Computed values

Mg2CdZnO4 (P3m1) by GGA-PBE (remark: without LO-TO splitting) => ω$_{max}$(Γ) 595 1/cm
CaCu5-type LaCo$_{5}$ by r²SCAN => magnetic moment per atom 1.31 Bohr magnetons per atom [experiment: saturation moment per atom = 1.18 μB (CaCu5 type)]
monoclinic NaHSeO$_{4}$ (P2$_{1}$/c), same cell size and shape as NaHSO$_{4}$ by GGA-PBE => electron band mass 0.65 mₑ
monoclinic Mo$_{4}$S$_{5}$Se$_{3}$ (Cm), biaxially strained by -3.6% in the (100) plane by PET-MAD-S 1.6+D3(BJ) (machine-learned potential) => elastic strain energy 40.44 meV per atom, mean in-plane normal stress in the tension-positive convention -9.809 GPa
rhombohedral KMnAl$_{10}$O$_{17}$ (R3m) by r²SCAN => highest spin magnetic moment among all atomic sites 3.850 Bohr magnetons
Zr$_{2}$SSe$_{2}$Te, freestanding sheet by r²SCAN (remark: doubtful) => density of states within about 0.2 eV of the Fermi energy 0.081 states/eV per atom
WMoS$_{2}$Se$_{2}$, freestanding sheet by GGA-PBEsol => theoretical lowest direct bandgap 1.614 eV
tetragonal PbSrTi$_{2}$O$_{6}$ (P4mm), +3% uniaxial strain parallel to [110] by GLLB-SC => theoretical energy gap 3.72 eV [experiment: Pb0.5Sr0.5TiO3 (alloy): optical gap = 3.55 eV (film)]